DFT results

a-InGaZnO4 cooled at a rate of 3 × 10¹² K/s, O atom (bonded to 1 In, 1 Ga and 1 Zn; 3.47 Å from the defect) at interstitial H (charge -1; as a hydroxyl; nearest metals Ga at 2.4 Å, Ga at 2.5 Å, Zn at 2.5 Å, Ga at 2.6 Å and In at 2.7 Å) by LAK on r²SCAN geometries (remark: such values missed their lab check; a learned potential made the glass; metals trap two of the electrons, and in HSE06 such forms are almost never as stable as charge +1; includes a lasting rearrangement of the glass) → electric quadrupole coupling constant C_Q of the O-17 nucleus -4.38 MHz